In-deficient site (V_In) with 2 H added, close to the a-HfO2/a-In2O3 interface, 0.8 Å into the a-In2O3 from interface 1 by HSE06 hybrid DFT (remark: one site in one model; includes a wider rearrangement of the stack; not checked against measurements) -> E_B (bound if positive) relative to 2 separate interstitial H atoms at 4.9 Å in a-In2O3, for E_F = E_VBM(a-In2O3) -1.01 eV, binding energy (positive if bound) relative to 2 separate atoms of interstitial H 4.9 Å into the amorphous In2O3, Fermi level at mid-gap of amorphous In2O3 -0.95 eV